Calculated properties

## tetragonal rutile tin dioxide, zinc–nitrogen complex (Zn_{Sn}–N_{O}), most stable geometry for each charge state
HSE06 results
remark: the supercell may bias an open shell's anisotropy; not checked against measurements
thermodynamic transition level ε(+3/+2) relative to the valence band maximum at a hydrostatic volumetric strain of -1.5%: 1.634 eV
thermodynamic transition level ε(+3/+2) relative to the valence band maximum at a hydrostatic volumetric strain of +1.5%: 1.724 eV
defect level E(+3/+2) − Ev, (001) biaxial strain of -2%: 1.627 eV
defect level E(+3/+2) − Ev, (001) biaxial strain of +2%: 1.789 eV
(+3/+2) charge transition level above the VBM at -1% strain under uniaxial stress along [100], most favorable defect orientation: 1.679 eV
(+3/+2) charge transition level above the VBM at +1% strain under uniaxial stress along [100], most favorable defect orientation: 1.692 eV

## alpha-quartz SiO2 (P3221), C on Si's site next to Ga on Si's site, in its lowest form at each charge
HSE06 results
remark: the supercell may bias an open shell's anisotropy; its two charges lie on unlike sites or axes; not checked against measurements
thermodynamic transition level ε(0/-1) relative to the valence band maximum at a hydrostatic volumetric strain of -1.5%: 2.194 eV
thermodynamic transition level ε(0/-1) relative to the valence band maximum at a hydrostatic volumetric strain of +1.5%: 2.311 eV
defect level E(0/-1) − Ev, (001) biaxial strain of -2%: 2.149 eV
defect level E(0/-1) − Ev, (001) biaxial strain of +2%: 2.351 eV
(0/-1) charge transition level above the VBM at -1% strain under uniaxial stress along [100], most favorable defect orientation: 2.268 eV
(0/-1) charge transition level above the VBM at +1% strain under uniaxial stress along [100], most favorable defect orientation: 2.275 eV

## 4H-silicon carbide, oxygen–beryllium complex (O_{i}–Be_{Si}), most stable geometry for each charge state
HSE06 results
remark: its two charges lie on unlike sites or axes; not checked against measurements
thermodynamic transition level ε(-1/-2) relative to the valence band maximum at a hydrostatic volumetric strain of -1.5%: 1.843 eV
thermodynamic transition level ε(-1/-2) relative to the valence band maximum at a hydrostatic volumetric strain of +1.5%: 1.866 eV
defect level E(-1/-2) − Ev, (001) biaxial strain of +2%: 2.007 eV
(-1/-2) charge transition level above the VBM at -1% strain under uniaxial stress along [100], most favorable defect orientation: 1.773 eV
(-1/-2) charge transition level above the VBM at +1% strain under uniaxial stress along [100], most favorable defect orientation: 1.888 eV

## zincblende Si0.5Ge0.5, nickel-for-silicon substitution, ordered alloy, lowest-energy configuration for each charge state
HSE06 results
remark: the same atoms are lower as another defect; the spin is unsure; not checked against measurements
thermodynamic transition level ε(+1/0) relative to the valence band maximum at a hydrostatic volumetric strain of -1.5%: 0.057 eV
thermodynamic transition level ε(+1/0) relative to the valence band maximum at a hydrostatic volumetric strain of +1.5%: 0.050 eV
defect level (+1/0) above Ev with -2% biaxial strain in the (001) plane, in the energetically preferred orientation: 0.049 eV
(+1/0) charge transition level above the VBM at +1% strain under uniaxial stress along [110], most favorable defect orientation: 0.029 eV